According to PBE, Al3La2LuO9 (#65) (at a pressure of 7.5 GPa) has a longest La bond length in the first coordination shell of 2.748 angstrom and a relative volume variation of -3.478 %.
According to PBEsol, LaNiZn2 (#65) (uniaxial [010] strain of +2.4%) has a longest La bond length in the first coordination shell of 3.437 angstrom and an average lateral strain of -0.968 %.
At the PBE level, LaNb2O8Y (#5) (uniaxial [010] strain of -1.5%) shows a longest La bond length in the first coordination shell of 2.508 angstrom and an average lateral strain of 0.267 %.
According to PBEsol, LaTa3O9 (C2/m) (-0.8% uniaxial strain along [001]) has a longest La bond length in the first coordination shell of 2.790 angstrom and an average lateral strain of 0.299 %.
At the PBEsol level, FeB-type LaSi (#62) (at a pressure of 3 GPa) shows a longest La bond length in the first coordination shell of 3.224 angstrom and a relative volume variation of -3.744 %.
According to PBEsol, LaSO (Cmce) (-0.75% uniaxial strain along [100]) has a longest La bond length in the first coordination shell of 2.402 angstrom and an average lateral strain of 0.194 %.
According to PBE, La2O5Ti (#62) (uniaxial [100] strain of -1%) has a longest La bond length in the first coordination shell of 2.580 angstrom and an average lateral strain of 0.326 %.
According to PBEsol, SrLa2SnO6 (P21/c) (at 6 GPa) has a longest La bond length in the first coordination shell of 2.584 angstrom and a relative volume variation of -5.508 %.